Simulation summary

## antiparallel bilayer of CdI₂-structured ZnBr₂ atop GaSe in the AbbA BaC stacking order, stacking written from the bottom layer up, anion sites capitalized, lattice mismatch fully accommodated by strain
HSE06 on r²SCAN+rVV10 geometries results
remark: not checked against measurements
calculated energy band gap: 2.93 eV

## perovskite-type SrTiO₃/SrZrO₃ superlattice with (110) interfaces, P21 phase, 1/3 stacking of cation planes, no applied stress
DD-PBE0 on r²SCAN+rVV10 geometries results
remark: not checked against measurements
calculated energy band gap: 5.10 eV

## Mg/Mo co-doped rocksalt AlN with 6.25% Mg and 2.08% Mo on the cation sites, fully relaxed, single Al₄₄Mg₃MoN₄₈ SQS
HSE06 on r²SCAN+rVV10 geometries results
remark: this method missed its lab check
calculated energy band gap (counting any defect levels): 1.68 eV

## P42/nmc tetragonal Hf₀.₅Zr₀.₅O₂, Mg on 6.25% of cation sites, compensating O vacancies on 3.12% of O sites, in-plane cell vectors of the polar phase's (111) plane scaled by +2% biaxial strain, own orientation of lowest energy, one special quasi-random Hf₁₅Zr₁₅Mg₂O₆₂ cell
GGA-PBEsol results
remark: not checked against measurements; the tetragonal cell is distorted, and is tetragonal only on average
calculated energy band gap (counting any defect levels): 3.95 eV

## polar orthorhombic (Pca21) Hf0.25Zr0.75O2 with Sc on 6.25% of the cation sites and compensating vacancies on 1.56% of the O sites, stress-free, one quasi-random Zr23Hf7Sc2O63 cell, lowest unconstrained path found for polarization reversal in 32 formula units
HSE06 on r²SCAN+rVV10 geometries results
calculated energy band gap (at the transition state): 5.43 eV

## layered hexagonal (held flat) AlN with Mg on 8.33% of the cation sites and Zr on 8.33% of the cation sites, clamped to the wurtzite phase's (0001) plane at -1% biaxial strain, one quasi-random Al40Mg4Zr4N48 cell
r²SCAN results
remark: the same calculation in HSE06 missed its lab check
calculated energy band gap (counting any defect levels): 2.06 eV

## tetragonal polymorph of ZrO₂ (P42/nmc) with 6.25% of its cation sites taken by Sr and 12.5% by Ta, fully relaxed, single Zr₂₆Ta₄Sr₂O₆₄ SQS
LDA results
remark: not checked against measurements; the tetragonal cell is distorted, and is tetragonal only on average
calculated energy band gap (counting any defect levels): 3.44 eV

## polar Pca2₁ HfO₂ with cation-site La and anion-site H fractions of 6.25% and 3.12% respectively, fully relaxed at zero stress, one Hf₃₀La₂O₆₂H₂ special quasirandom structure, uniform switching path that exchanges the polar and spacer layers
HSE06 on r²SCAN+rVV10 geometries results
calculated energy band gap (at the transition state): 6.10 eV

## Ba-doped antipolar orthorhombic Pbca HfO₂ with 6.25% Ba on the cation sites and 3.12% charge-compensating O vacancies on the O sites, in-plane cell vectors of the polar phase's (111) plane scaled by -2% biaxial strain, own orientation of lowest energy, one special quasi-random Hf₃₀Ba₂O₆₂ cell
LDA results
remark: not checked against measurements
calculated energy band gap (counting any defect levels): 4.04 eV

## polar orthorhombic (Pca21) ZrO₂ with Zn on 3.12% of the cation sites and Mo on 3.12% of the cation sites, fully relaxed, single Zr₃₀ZnMoO₆₄ SQS
HSE06 on r²SCAN+rVV10 geometries results
remark: not checked against measurements
calculated energy band gap (counting any defect levels): 3.10 eV

## Pca2_1 HfO₂:Mg with 3.12% Mg on the cation sublattice and 1.56% compensating plus 1.56% uncompensated V_O on the O sublattice, zero stress, one Hf₃₁MgO₆₂ SQS supercell, coherent switching, oxygen moving across the cation planes, Pbcm pathway
HSE06 on r²SCAN+rVV10 geometries results
calculated energy band gap (at the transition state): 2.47 eV

## polar orthorhombic (Pca21) ZrO2 with In on 6.25% of the cation sites and compensating vacancies on 1.56% of the O sites, clamped to the polar phase's (001) plane at +2% biaxial strain, in its own lowest orientation, one quasi-random Zr30In2O63 cell
HSE06 on r²SCAN+rVV10 geometries results
remark: not checked against measurements
calculated energy band gap (counting any defect levels): 4.95 eV

## polar orthorhombic HfO₂ (space group 29) with cation-site Gd at 6.25% and compensating O vacancies on 1.56% of the O sublattice, film orientation (111), +1% biaxial strain, Hf₃₀Gd₂O₆₃ simulation cell, one quasi-random structure
LDA results
remark: not checked against measurements; 4f levels left out
calculated energy band gap (counting any defect levels): 3.40 eV

## layered hexagonal (held flat) AlN with Zn on 16.7% of the cation sites and Zr on 16.7% of the cation sites, clamped to the wurtzite phase's (0001) plane at -2% biaxial strain, one quasi-random Al32Zn8Zr8N48 cell
r²SCAN+rVV10 results
remark: the same calculation in HSE06 missed its lab check
calculated energy band gap (counting any defect levels): 1.44 eV

## wurtzite ZnS with Ca on 4.17% of the cation sites, stress-free, one quasi-random Zn46Ca2S48 cell, uniform polarization reversal through the layered hexagonal structure
HSE06 on r²SCAN+rVV10 geometries results
calculated energy band gap (at the transition state): 2.65 eV

## wurtzite AlN co-doped with In (8.33% of cation sites) and Gd (8.33% of cation sites), fully relaxed, single Al₄₀In₄Gd₄N₄₈ SQS
HSE06 on r²SCAN+rVV10 geometries results
remark: this method missed its lab check; 4f levels left out
calculated energy band gap (counting any defect levels): 4.17 eV